First-principles data

| compound | space group | case | method | remark | result |
|---|---|---|---|---|---|
| In3Ga4AlP8 | Pm | ruthenium-for-gallium substitution (site 2 of 4), sublattice concentration 1/8 | r²SCAN+D3(BJ) | doubtful: the moment doesn't fit the electron count, so bands are partly filled on this k-mesh | net magnetic moment of the simulation cell (spin only) 0.778 μB; maximum local spin moment 0.318 μB |
| SnF4 | I4/mmm | oxygen-for-fluorine substitution (1-fold site), 5% O doping, +0.8% biaxial strain in the (001) plane | rev-vdW-DF2 | - | net magnetic moment of the simulation cell (spin only) 1 μB |
| Mg2SnSiN4 | I-4 | gallium-for-silicon substitution, +3% (001) epitaxial strain, dopant fraction 1/4 | PBEsol | - | net magnetic moment of the simulation cell (spin only) 0.916 μB; maximum local spin moment 0.074 μB |
| W2SSeTe2 | P3m1 | neutral tellurium-on-tungsten antisite defect (next to 3 S and 3 Te), 24-site supercell | LDA | doubtful | net magnetic moment of the simulation cell (spin only) 0.185 μB; maximum local spin moment 0.028 μB |
| Ba3HfTi2O9 | Pmm2 | neutral barium-site vacancy (site 2 of 2), 30-site supercell | PBE | doubtful: the moment doesn't fit the electron count, so bands are partly filled on this k-mesh | net magnetic moment of the simulation cell (spin only) 1.847 μB; maximum local spin moment 0.300 μB |
| K3SbSe4 | R3c | tin-for-antimony substitution, sublattice concentration 1/4 | PBEsol+D3(BJ) | doubtful: the moment doesn't fit the electron count, so bands are partly filled on this k-mesh | net magnetic moment of the simulation cell (spin only) 0.750 μB; maximum local spin moment 0.216 μB |
| BN | P-6m2 | silicon-for-nitrogen substitution (site 1 of 2), sublattice concentration 1/24 | r²SCAN+rVV10 | - | net magnetic moment of the simulation cell (spin only) 1 μB; maximum local spin moment 0.135 μB |
| InGa3As4 | Amm2 | neutral As vacancy (next to 2 Ga and 2 In), 32-atom cell | PBE | doubtful: the moment doesn't fit the electron count, so bands are partly filled on this k-mesh | net magnetic moment of the simulation cell (spin only) 0.628 μB; maximum local spin moment 0.050 μB |
| α-WO3 | P4/nmm | neutral interstitial hydrogen atom, 32-site supercell | SCAN | - | net magnetic moment of the simulation cell (spin only) 1 μB; maximum local spin moment 0.380 μB |
| Al2AsSb | C222 | neutral aluminum-site vacancy (site 1 of 2), 24-site supercell | PBEsol | doubtful | net magnetic moment of the simulation cell (spin only) 0.006 μB; maximum local spin moment 0.000 μB |
| In3GaO6 | R3 | P substituting for O (site 1 of 2), 8.33% P | LDA | - | net magnetic moment of the simulation cell (spin only) 0.951 μB; maximum local spin moment 0.752 μB |
| β-Si3N4 | - | neutral nitrogen-site vacancy (site 1 of 2), 42-site supercell | PBEsol | - | net magnetic moment of the simulation cell (spin only) 1 μB; maximum local spin moment 0.049 μB |
| alpha-PbO2-type GeO2 | - | silver-for-germanium substitution, sublattice concentration 1/8 | r2SCAN | - | net magnetic moment of the simulation cell (spin only) 1 μB; maximum local spin moment 0.364 μB |
| L12 NiPt3 | Pm-3m | neutral O interstitial, 32-atom cell | r2SCAN | doubtful | net magnetic moment of the simulation cell (spin only) 12.01 μB |
| zinc-blende GaAs | F-43m | neutral gallium-on-arsenic antisite defect, 32-site supercell | r2SCAN | doubtful: the moment doesn't fit the electron count, so bands are partly filled on this k-mesh | net magnetic moment of the simulation cell (spin only) 0.889 μB; maximum local spin moment 0.106 μB |
| Ge3Si3N8 | P-6 | Ga substituting for Ge, 1 in 6 | LAK | doubtful: the moment doesn't fit the electron count, so bands are partly filled on this k-mesh | net magnetic moment of the simulation cell (spin only) 0.776 μB; maximum local spin moment 0.269 μB |
| AlBNP | P3m1 | neutral B-on-P antisite, under -1% of biaxial strain in the (0001) plane (on the ordered crystal's own axes), 36-atom cell | SCAN | doubtful | net magnetic moment of the simulation cell (spin only) 0.222 μB; maximum local spin moment 0.016 μB |
| GeSi2N4 | I-42d | B substituting for Ge, 1 in 4 | PBEsol | - | net magnetic moment of the simulation cell (spin only) 0.999 μB; maximum local spin moment 0.034 μB |
| WMoS2Se2 | P-6m2 | Fe substituting for Mo, 11.1% Fe | r²SCAN+D3(BJ) | - | net magnetic moment of the simulation cell (spin only) 2.012 μB; maximum local spin moment 1.865 μB |
| RuSbAs | Pmn2_1 | manganese-for-ruthenium substitution, -1% biaxial strain in the (010) plane (indexed on the ordered cell), 12.5% Mn doping | PBE | doubtful: the moment doesn't fit the electron count, so bands are partly filled on this k-mesh | net magnetic moment of the simulation cell (spin only) 2.851 μB; maximum local spin moment 2.733 μB |
| Al4Se3S | P3m1 | tin-for-aluminum substitution (site 2 of 4), sublattice concentration 1/16 | PBE+D3(BJ) | doubtful | net magnetic moment of the simulation cell (spin only) 0.109 μB; maximum local spin moment 0.005 μB |
| YScGaN3 | P3m1 | neutral nitrogen self-interstitial, 24-site supercell | PBE | doubtful | net magnetic moment of the simulation cell (spin only) 0.370 μB; maximum local spin moment 0.067 μB |
| Pb4TeSe3 | Pm-3m | aluminum-for-lead substitution (next to 4 Se and 2 Te), sublattice concentration 1/16 | PBEsol | doubtful | net magnetic moment of the simulation cell (spin only) 0.263 μB; maximum local spin moment 0.041 μB |
| WMoSe2Te2 | P3m1 | neutral molybdenum-site vacancy, 24-site supercell | PBE | - | net magnetic moment of the simulation cell (spin only) 0.000 μB; maximum local spin moment 0.000 μB |